DFT results

* AlSrSiN3 (Cc, no. 9): HSE calculated bandgap 4.60 eV
* CdS(10-10) (P6_3mc)/PbTiO3(100) (P4mm) interface: r2SCAN+rVV10 with HSE06 band edges VBM of CdS relative to PbTiO3 0.297 eV, CBM of CdS relative to PbTiO3 -0.369 eV
* Fm-3m Al(110) on Cmce LaOS(111): r2SCAN+rVV10 shortest distance across the interface 1.81 Å, interfacial dipole 1.98 eV
* CoV3B4 (Pmm2, no. 25): r²SCAN density 6.07 g cm⁻³, energy relative to competing phases 83 meV/atom, cohesive energy E_c 6.13 eV atom⁻¹, DOS at the Fermi level 0.47 per eV per atom
* Mo3B2(100) (P4/mbm) grown on BAs(100) (F-43m), fit 2: r2SCAN+rVV10 shortest distance across the interface 1.78 Å
* R-3m NaYS2(0001) on R-3m NaErS2(0001), fit 3: r2SCAN+rVV10 ideal work of separation 1.42 J m-2, shortest distance across the interface 2.88 Å, interfacial dipole -0.0464 eV
* IrO2(110) (P4_2/mnm) grown on SnO2(100) (P4_2/mnm): r2SCAN+rVV10 shortest distance across the interface 2.06 Å, interfacial dipole -0.744 eV
* Ga2ZnGeP4 (P-42m, no. 111), (101) facet: r²SCAN surface formation energy 1.06 J m-2
* I41/amd TiO2(112) on Pm-3m SrTiO3(100): r2SCAN+rVV10 ideal work of separation 1.53 J m-2, shortest distance across the interface 1.84 Å, interfacial dipole 1.26 eV
* NbN(10-11) (P-6m2) grown on Li2Se(111) (Fm-3m), fit 4: r2SCAN+rVV10 (remark: this method failed a lab check: work of separation) ideal work of separation 1.08 J m-2
* Fe(110) (Im-3m) grown on MgF2(100) (P4_2/mnm): r2SCAN+rVV10 (remark: this method failed a lab check: work of separation) ideal work of separation 0.605 J m-2
* Y2O4 (P31m, no. 157): r²SCAN magnetic moment 0.00 μB per atom
* LaZn(110) (Pm-3m) grown on CuS(0001) (P6_3/mmc): r2SCAN+rVV10 ideal work of separation 3.43 J m-2, shortest distance across the interface 2.40 Å, work function difference (LaZn minus CuS) -0.627 eV
* Nb3Ge/Si(111) contact: r2SCAN with HSE06 band edges φ_Bn 0.436 eV, φ_Bp 0.683 eV
* PbGeO3/NaSbO3 on LaAlO3(001): a dielectric-dependent hybrid+SOC (remark: this method failed a lab check: barrier for electrons) CBM of NaSbO3 relative to PbGeO3 1.22 eV
* WSe2(0001) (P6_3/mmc) grown on AlGa3N4(010) (Cm) [wurtzite (11-20)]: r2SCAN+rVV10 ideal work of separation 0.381 J m-2, shortest distance across the interface 3.10 Å, interfacial dipole -0.322 eV
* Im-3m Nb(110) on Fm-3m LiF(100): r2SCAN+rVV10 (remark: this method failed a lab check: work of separation) ideal work of separation 0.494 J m-2
* Zn0.9375Cd0.0625S0.25Se0.75–Al0.75In0.25P heterointerface on a (110) GaAs0.5P0.5 substrate: HSE06+SOC VBM of Zn0.9375Cd0.0625S0.25Se0.75 relative to Al0.75In0.25P -0.222 eV, calculated band gap E_g of Zn0.9375Cd0.0625S0.25Se0.75 2.42 eV, calculated band gap E_g of Al0.75In0.25P 2.16 eV
* Fm-3m BaF2(111) on Fm-3m Cs2SnCl6(111): r2SCAN+rVV10 ideal work of separation 0.273 J m-2, shortest distance across the interface 2.81 Å, interfacial dipole 0.335 eV
* Cu(111) (Fm-3m) grown on BaZrO3(100) (Pm-3m): r2SCAN+rVV10 (remark: this method failed a lab check: work of separation) ideal work of separation 1.05 J m-2
* BaPd(010) (Cmcm) grown on PtIn2(110) (Fm-3m): r2SCAN+rVV10 ideal work of separation 1.37 J m-2, shortest distance across the interface 2.90 Å, work function difference (BaPd minus PtIn2) -2.37 eV
* SiO2(10-10) (P3_221)/Ca3BN3(110) (P4/mmm) interface: r2SCAN+rVV10 with HSE06 band edges VBM of SiO2 relative to Ca3BN3 -4.96 eV, CBM of SiO2 relative to Ca3BN3 1.61 eV
* In(110) (I4/mmm) deposited on AlGaN2(100) (Pmc2_1) [wurtzite (11-20)]: r2SCAN+rVV10 with HSE06 band edges (remark: this method failed a lab check: a barrier's change between two metals on one substrate) φ_Bn 1.76 eV, φ_Bp 2.63 eV
* Ca3SiO(110) (Pnma)/KHoS2(0001) (R-3m) interface: r2SCAN+rVV10 with HSE06 band edges (remark: 4f levels left out) VBM of Ca3SiO relative to KHoS2 2.84 eV, CBM of Ca3SiO relative to KHoS2 0.209 eV